Relaxed structures from a DFT study of CF2C(O)O adsorbed on Rh(100)

They can include metastable forms and reference structures, such as a clean host or a free molecule. Learned potentials proposed many of the starting structures, and made any amorphous part.

A slab (C2F2O2Rh80), relaxed in rev-vdW-DF2 with the first 48 atoms held:
86
Lattice="10.7803 0 0 0 10.7803 0 0 0 25" pbc="T T F"
Rh 0 0 6
Rh 2.695 0 6
Rh 5.39 0 6
Rh 8.085 0 6
Rh 0 2.695 6
Rh 2.695 2.695 6
Rh 5.39 2.695 6
Rh 8.085 2.695 6
Rh 0 5.39 6
Rh 2.695 5.39 6
Rh 5.39 5.39 6
Rh 8.085 5.39 6
Rh 0 8.085 6
Rh 2.695 8.085 6
Rh 5.39 8.085 6
Rh 8.085 8.085 6
Rh 1.347 1.347 7.906
Rh 4.043 1.347 7.906
Rh 6.738 1.347 7.906
Rh 9.433 1.347 7.906
Rh 1.347 4.043 7.906
Rh 4.043 4.043 7.906
Rh 6.738 4.043 7.906
Rh 9.433 4.043 7.906
Rh 1.347 6.738 7.906
Rh 4.043 6.738 7.906
Rh 6.738 6.738 7.906
Rh 9.433 6.738 7.906
Rh 1.347 9.433 7.906
Rh 4.043 9.433 7.906
Rh 6.738 9.433 7.906
Rh 9.433 9.433 7.906
Rh 0 0 9.811
Rh 2.695 0 9.811
Rh 5.39 0 9.811
Rh 8.085 0 9.811
Rh 0 2.695 9.811
Rh 2.695 2.695 9.811
Rh 5.39 2.695 9.811
Rh 8.085 2.695 9.811
Rh 0 5.39 9.811
Rh 2.695 5.39 9.811
Rh 5.39 5.39 9.811
Rh 8.085 5.39 9.811
Rh 0 8.085 9.811
Rh 2.695 8.085 9.811
Rh 5.39 8.085 9.811
Rh 8.085 8.085 9.811
Rh 1.361 1.333 11.744
Rh 4.038 1.348 11.732
Rh 6.735 1.344 11.728
Rh 9.434 1.349 11.725
Rh 1.345 4.042 11.722
Rh 4.043 4.044 11.725
Rh 6.74 4.041 11.725
Rh 9.434 4.041 11.722
Rh 4.047 6.748 11.747
Rh 6.728 6.745 11.736
Rh 9.434 6.732 11.718
Rh 1.362 6.751 11.739
Rh 1.343 9.433 11.731
Rh 6.729 9.427 11.749
Rh 9.425 9.435 11.724
Rh 4.04 9.431 11.759
Rh 10.762 0.003 13.548
Rh 2.689 2.714 13.55
Rh 5.397 2.706 13.548
Rh 5.395 5.364 13.549
Rh 8.109 8.078 13.547
Rh 10.759 8.082 13.545
Rh 8.092 0.004 13.554
Rh 2.663 0.054 13.609
Rh 5.416 0.056 13.649
Rh 8.089 2.697 13.55
Rh 10.777 2.697 13.553
Rh 2.693 5.376 13.551
Rh 8.09 5.384 13.55
Rh 10.778 5.386 13.553
Rh 2.638 8.034 13.615
Rh 5.446 8.033 13.626
O 3.113 9.459 15.227
C 4.397 9.409 15.532
O 5.029 8.313 15.663
C 5.129 10.718 15.678
F 4.389 0.934 16.241
F 6.28 10.616 16.389

A slab (C2F2O2Rh80), relaxed in rev-vdW-DF2 with the first 48 atoms held:
86
Lattice="10.7803 0 0 0 10.7803 0 0 0 25" pbc="T T F"
Rh 0 0 6
Rh 2.695 0 6
Rh 5.39 0 6
Rh 8.085 0 6
Rh 0 2.695 6
Rh 2.695 2.695 6
Rh 5.39 2.695 6
Rh 8.085 2.695 6
Rh 0 5.39 6
Rh 2.695 5.39 6
Rh 5.39 5.39 6
Rh 8.085 5.39 6
Rh 0 8.085 6
Rh 2.695 8.085 6
Rh 5.39 8.085 6
Rh 8.085 8.085 6
Rh 1.347 1.347 7.906
Rh 4.043 1.347 7.906
Rh 6.738 1.347 7.906
Rh 9.433 1.347 7.906
Rh 1.347 4.043 7.906
Rh 4.043 4.043 7.906
Rh 6.738 4.043 7.906
Rh 9.433 4.043 7.906
Rh 1.347 6.738 7.906
Rh 4.043 6.738 7.906
Rh 6.738 6.738 7.906
Rh 9.433 6.738 7.906
Rh 1.347 9.433 7.906
Rh 4.043 9.433 7.906
Rh 6.738 9.433 7.906
Rh 9.433 9.433 7.906
Rh 0 0 9.811
Rh 2.695 0 9.811
Rh 5.39 0 9.811
Rh 8.085 0 9.811
Rh 0 2.695 9.811
Rh 2.695 2.695 9.811
Rh 5.39 2.695 9.811
Rh 8.085 2.695 9.811
Rh 0 5.39 9.811
Rh 2.695 5.39 9.811
Rh 5.39 5.39 9.811
Rh 8.085 5.39 9.811
Rh 0 8.085 9.811
Rh 2.695 8.085 9.811
Rh 5.39 8.085 9.811
Rh 8.085 8.085 9.811
Rh 1.339 1.342 11.749
Rh 6.733 1.348 11.731
Rh 4.035 1.35 11.724
Rh 1.345 4.039 11.728
Rh 4.043 4.045 11.725
Rh 6.751 4.028 11.744
Rh 9.428 4.043 11.732
Rh 1.35 6.737 11.725
Rh 4.044 6.736 11.722
Rh 6.735 6.737 11.722
Rh 9.433 6.739 11.725
Rh 1.338 9.441 11.736
Rh 4.043 9.427 11.718
Rh 6.752 9.446 11.739
Rh 9.437 9.443 11.747
Rh 9.43 1.346 11.759
Rh 5.372 2.699 13.548
Rh 0.007 5.401 13.549
Rh 8.079 5.409 13.55
Rh 0.005 8.059 13.549
Rh 2.719 10.773 13.547
Rh 5.369 10.777 13.545
Rh 2.702 2.7 13.554
Rh 8.053 2.748 13.609
Rh 0.027 2.752 13.649
Rh 2.7 5.392 13.551
Rh 5.387 5.392 13.553
Rh 2.7 8.08 13.55
Rh 5.388 8.082 13.553
Rh 8.083 8.072 13.551
Rh 0.055 10.728 13.626
Rh 8.028 10.73 13.614
O 8.503 1.373 15.227
C 9.787 1.324 15.531
O 10.419 0.228 15.663
C 10.518 2.634 15.676
F 9.777 3.632 16.238
F 0.887 2.532 16.39

A slab (C2F2O2Rh80), relaxed in rev-vdW-DF2 with the first 48 atoms held:
86
Lattice="10.7803 0 0 0 10.7803 0 0 0 25" pbc="T T F"
Rh 0 0 6
Rh 2.695 0 6
Rh 5.39 0 6
Rh 8.085 0 6
Rh 0 2.695 6
Rh 2.695 2.695 6
Rh 5.39 2.695 6
Rh 8.085 2.695 6
Rh 0 5.39 6
Rh 2.695 5.39 6
Rh 5.39 5.39 6
Rh 8.085 5.39 6
Rh 0 8.085 6
Rh 2.695 8.085 6
Rh 5.39 8.085 6
Rh 8.085 8.085 6
Rh 1.347 1.347 7.906
Rh 4.043 1.347 7.906
Rh 6.738 1.347 7.906
Rh 9.433 1.347 7.906
Rh 1.347 4.043 7.906
Rh 4.043 4.043 7.906
Rh 6.738 4.043 7.906
Rh 9.433 4.043 7.906
Rh 1.347 6.738 7.906
Rh 4.043 6.738 7.906
Rh 6.738 6.738 7.906
Rh 9.433 6.738 7.906
Rh 1.347 9.433 7.906
Rh 4.043 9.433 7.906
Rh 6.738 9.433 7.906
Rh 9.433 9.433 7.906
Rh 0 0 9.811
Rh 2.695 0 9.811
Rh 5.39 0 9.811
Rh 8.085 0 9.811
Rh 0 2.695 9.811
Rh 2.695 2.695 9.811
Rh 5.39 2.695 9.811
Rh 8.085 2.695 9.811
Rh 0 5.39 9.811
Rh 2.695 5.39 9.811
Rh 5.39 5.39 9.811
Rh 8.085 5.39 9.811
Rh 0 8.085 9.811
Rh 2.695 8.085 9.811
Rh 5.39 8.085 9.811
Rh 8.085 8.085 9.811
Rh 1.344 1.345 11.742
Rh 6.735 1.346 11.728
Rh 9.445 1.345 11.742
Rh 4.033 1.356 11.741
Rh 1.345 4.05 11.735
Rh 4.035 4.037 11.739
Rh 6.742 4.043 11.727
Rh 1.348 6.741 11.726
Rh 4.044 6.744 11.726
Rh 6.735 6.737 11.724
Rh 9.426 6.731 11.72
Rh 1.345 9.429 11.732
Rh 4.037 9.444 11.739
Rh 6.727 9.433 11.73
Rh 9.428 9.435 11.723
Rh 9.45 4.022 11.751
Rh 2.703 5.419 13.545
Rh 10.776 5.405 13.549
Rh 10.77 8.065 13.54
Rh 8.061 10.774 13.55
Rh 5.38 0 13.561
Rh 2.769 2.722 13.59
Rh 5.415 2.7 13.551
Rh 8.077 2.691 13.557
Rh 10.745 2.684 13.635
Rh 5.394 5.395 13.554
Rh 8.083 5.391 13.555
Rh 2.693 8.093 13.555
Rh 5.388 8.085 13.554
Rh 8.08 8.084 13.551
Rh 10.723 10.749 13.564
Rh 2.664 0.009 13.656
O 1.444 2.632 15.219
C 2.078 0.28 15.593
F 0.742 10.58 15.837
C 2.047 1.759 16.068
F 2.853 10.327 16.424
O 2.542 2.1 17.111
